Sn₂Mg₂STe₃ [P4mm, no. 99] was studied in r2SCAN, where its theoretical density equals 5.207 g/cm^3, its mean nearest-neighbour distance equals 2.856 Å, its unit cell dimension a equals 4.284 Å, its lattice constant c equals 12.18 Å and its mean distance d_avg of the 6 nearest atoms from the Mg site equals 2.995 Å. Cu₂CaSiSe₃Te [Amm2, no. 38] (ordered, space group Cm, 41% unlike pairs) was studied in PBEsol, where its theoretical density equals 4.899 g/cm^3, its mean nearest-neighbour distance equals 2.405 Å, its unit cell dimension a equals 8.410 Å, its unit-cell edge length b equals 8.905 Å and its lattice constant c equals 10.13 Å. CuPt₇ [Fm-3m, no. 225] (+3% isotropic strain within the (001) plane) was studied in r2SCAN, where its theoretical density equals 19.52 g/cm^3, its mean nearest-neighbour distance equals 2.752 Å, its smallest first-neighbour distance of copper equals 2.752 Å, its d_max from Cu to its first coordination shell equals 2.845 Å and its out-of-plane strain normal to (001) equals -3.871 %. As measured, unstrained CuPt7 (kitagohaite, Ca7Ge type, Fm-3m) has a density of 19.958 g/cm³ (calculated from X-ray cell). Sr4ZnCdSi4O2S12 [P-4] was studied in HSE06, where its theoretical density equals 3.163 g/cm^3, its mean nearest-neighbour distance equals 2.178 Å, its unit cell dimension a equals 9.452 Å, its lattice constant c equals 6.214 Å and its mean radius of the first coordination shell around the silicon site equals 1.671 Å. Hf3TiSe8 [R-3m] was studied in r²SCAN+D3(BJ), where its theoretical density equals 6.732 g/cm^3, its mean nearest-neighbour distance equals 2.613 Å, its unit cell dimension a equals 7.403 Å, its lattice constant c equals 18.94 Å and its mean distance d_avg of the 3 nearest atoms from the Se site equals 2.636 Å. La3GeN2 [I4/mmm] was studied in r2SCAN, where its theoretical density equals 5.973 g/cm^3, its mean nearest-neighbour distance equals 2.604 Å, its unit cell dimension a equals 4.822 Å, its lattice constant c equals 12.37 Å and its mean distance d_avg of the 22 nearest atoms from the Ge site equals 3.906 Å. Within r2SCAN, Au2CdZn [P4/mmm] is found to have a theoretical density of 13.76 g/cm^3, a mean nearest-neighbour distance of 2.769 Å, a unit cell dimension a of 3.143 Å, a lattice constant c of 6.985 Å and a mean distance d_avg of the 12 nearest atoms from the Cd site of 3.017 Å. Within r2SCAN, HfKTe₂ [R3m, no. 160] is found to have a theoretical density of 6.300 g/cm^3, a mean nearest-neighbour distance of 3.055 Å, a unit cell dimension a of 4.133 Å, a lattice constant c of 25.28 Å and a mean distance d_avg of the 6 nearest atoms from the Hf site of 2.926 Å. Within r2SCAN, Al₆Tl₄TiHf [I-42m, no. 121] is found to have a theoretical density of 8.063 g/cm^3, a mean nearest-neighbour distance of 2.778 Å, a unit cell dimension a of 5.986 Å, a lattice constant c of 13.86 Å and a mean distance d_avg of the 9 nearest atoms from the Tl site of 3.048 Å. Within r²SCAN+D3(BJ), Ag₂NaPCl₆ [R3, no. 146] (remark: doubtful) is found to have a theoretical density of 2.845 g/cm^3, a unit cell dimension a of 7.108 Å and a lattice constant c of 19.30 Å. Within PBEsol, Pd₃Co [Pmmn, no. 59] is found to have a theoretical density of 11.39 g/cm^3, a mean nearest-neighbour distance of 2.658 Å, a unit cell dimension a of 4.386 Å, a unit-cell edge length b of 5.379 Å, a lattice constant c of 4.673 Å and a mean distance d_avg of the 12 nearest atoms from the Pd site of 2.693 Å. Ta2Re4Mo [C2/m] was studied in r2SCAN, where its theoretical density equals 18.18 g/cm^3, its mean nearest-neighbour distance equals 2.709 Å, its unit cell dimension a equals 9.507 Å, its unit-cell edge length b equals 4.434 Å, its lattice constant c equals 5.238 Å and its β (conventional cell) equals 95.68 °. zinc selenide (ZnSe) was studied in PBEsol, where its theoretical density equals 5.348 g/cm^3, its mean nearest-neighbour distance equals 2.442 Å, its unit cell dimension a equals 5.639 Å and its mean distance d_avg of the 4 nearest atoms from the Zn site equals 2.442 Å. Measurements on ZnSe (F-43m) find a density of 5.26 g/cm³ (cubic) and a = 5.671 Å (300 K). CdAg₂GeO₃Se [Cm, no. 8] was studied in r2SCAN, where its theoretical density equals 6.478 g/cm^3, its mean nearest-neighbour distance equals 2.031 Å, its unit cell dimension a equals 7.232 Å, its unit-cell edge length b equals 6.944 Å, its lattice constant c equals 6.143 Å and its β (conventional cell) equals 118.7 °. Within r2SCAN, AlCr₄Mo [F-43m, no. 216] (-0.75% uniaxial strain parallel to [110]) is found to have a theoretical density of 7.256 g/cm^3, a mean nearest-neighbour distance of 2.501 Å, a smallest first-neighbour distance of aluminum of 2.773 Å, a d_max from Al to its first coordination shell of 2.916 Å and an average transverse strain of 0.227 %. CuInSnO4 [Imma] was studied in r2SCAN, where its theoretical density equals 6.571 g/cm^3, its mean nearest-neighbour distance equals 2.111 Å, its unit cell dimension a equals 6.327 Å, its unit-cell edge length b equals 6.388 Å, its lattice constant c equals 9.031 Å and its mean distance d_avg of the 4 nearest atoms from the O site equals 2.147 Å. Within r2SCAN, lanthanum disilicate (La₂Si₂O₇) [C2/m, no. 12] is found to have a theoretical density of 4.588 g/cm^3, a mean nearest-neighbour distance of 1.772 Å, a unit cell dimension a of 7.262 Å, a unit-cell edge length b of 9.484 Å, a lattice constant c of 4.772 Å and a β (conventional cell) of 100.8 °. Experiment gives La2Si2O7 (monoclinic, P21/c) a density of 4.85 g/cm³. Au₅Y₂P₂ [P4/mmm, no. 123] was studied in r2SCAN, where its theoretical density equals 11.74 g/cm^3, its mean nearest-neighbour distance equals 2.688 Å, its unit cell dimension a equals 4.113 Å, its lattice constant c equals 10.24 Å and its mean radius of the first coordination shell around the gold site equals 2.988 Å. Within PBEsol, PbZnBiH [P3m1] is found to have a theoretical density of 9.559 g/cm^3, a mean nearest-neighbour distance of 2.173 Å, a unit cell dimension a of 4.472 Å, a lattice constant c of 4.840 Å and a mean distance d_avg of the 3 nearest atoms from the Pb site of 2.582 Å. chalcopyrite zinc germanium arsenide [I-42d, no. 122] was studied in PBEsol, where its theoretical density equals 5.325 g/cm^3, its mean nearest-neighbour distance equals 2.440 Å, its unit cell dimension a equals 5.661 Å, its lattice constant c equals 11.20 Å and its mean distance d_avg of the 4 nearest atoms from the Zn site equals 2.437 Å. Measurements on it find a density of 5.32 g/cm³ (chalcopyrite) and a = 5.672, c = 11.153 Å (chalcopyrite, 298 K). HgMn₄S₄Te [Cm, no. 8] was studied in r2SCAN, where its theoretical density equals 4.566 g/cm^3, its mean nearest-neighbour distance equals 2.486 Å, its unit cell dimension a equals 13.64 Å, its unit-cell edge length b equals 4.156 Å, its lattice constant c equals 10.07 Å and its β (conventional cell) equals 120.5 °. Within PBEsol, Ti8Co4SnSb3 [Cm] is found to have a theoretical density of 6.914 g/cm^3, a mean nearest-neighbour distance of 2.442 Å, a unit cell dimension a of 10.78 Å, a unit-cell edge length b of 7.208 Å, a lattice constant c of 7.526 Å and a β (conventional cell) of 115.1 °. Within r²SCAN+D3(BJ), TiAsTe₄ [P2/m, no. 10] is found to have a theoretical density of 6.199 g/cm^3, a mean nearest-neighbour distance of 2.770 Å, a unit cell dimension a of 6.349 Å, a unit-cell edge length b of 3.757 Å, a lattice constant c of 7.111 Å and a β (conventional cell) of 90.77 °. In₂CdSiO₆ [R3, no. 146] (ordered, space group R3, 62% unlike pairs) was studied in HSE06, where its theoretical density equals 6.949 g/cm^3, its mean nearest-neighbour distance equals 1.908 Å, its unit cell dimension a equals 5.398 Å and its lattice constant c equals 26.48 Å. BiAlS [Cmc2₁, no. 36] was studied in r2SCAN, where its theoretical density equals 5.374 g/cm^3, its mean nearest-neighbour distance equals 2.436 Å, its unit cell dimension a equals 3.470 Å, its unit-cell edge length b equals 15.44 Å, its lattice constant c equals 6.182 Å and its mean distance d_avg of the 3 nearest atoms from the S site equals 2.305 Å. Within PBEsol, Y₂MgSe₄ [Aem2, no. 39] is found to have a theoretical density of 3.897 g/cm^3, a mean nearest-neighbour distance of 2.633 Å, a unit cell dimension a of 8.291 Å, a unit-cell edge length b of 8.471 Å and a lattice constant c of 12.57 Å. ZnHg₂Se₂Te [I-4m2, no. 119] was studied in PBEsol, where its theoretical density equals 7.342 g/cm^3, its mean nearest-neighbour distance equals 2.598 Å, its unit cell dimension a equals 4.301 Å and its mean distance d_avg of the 4 nearest atoms from the Hg site equals 2.724 Å. CoAlF₆ [R-3, no. 148] was studied in r2SCAN, where its theoretical density equals 3.725 g/cm^3, its mean nearest-neighbour distance equals 1.817 Å, its unit cell dimension a equals 4.895 Å, its lattice constant c equals 12.88 Å and its mean distance d_avg of the 6 nearest atoms from the Al site equals 1.804 Å. Within r2SCAN, Pt₆NiRu [I4/mmm, no. 139] is found to have a theoretical density of 18.96 g/cm^3, a mean nearest-neighbour distance of 2.684 Å, a unit cell dimension a of 3.850 Å, a lattice constant c of 15.71 Å and a mean distance d_avg of the 12 nearest atoms from the Ru site of 2.688 Å. Sr2NiF6 [Cmce] was studied in PBEsol, where its theoretical density equals 4.376 g/cm^3, its mean nearest-neighbour distance equals 2.163 Å, its unit cell dimension a equals 16.47 Å, its unit-cell edge length b equals 5.663 Å, its lattice constant c equals 5.662 Å and its mean distance d_avg of the 4 nearest atoms from the Ni site equals 1.928 Å. AgPbAsS₄ [I-4, no. 82] was studied in HSE06, where its theoretical density equals 4.127 g/cm^3, its mean nearest-neighbour distance equals 2.327 Å, its unit cell dimension a equals 6.631 Å, its lattice constant c equals 9.484 Å and its mean distance d_avg of the 4 nearest atoms from the Pb site equals 2.885 Å. Within r2SCAN, Ta2RuCo3 [R-3m] is found to have a theoretical density of 13.49 g/cm^3, a mean nearest-neighbour distance of 2.527 Å, a unit cell dimension a of 4.764 Å, a lattice constant c of 12.02 Å and a mean distance d_avg of the 16 nearest atoms from the Ta site of 2.853 Å.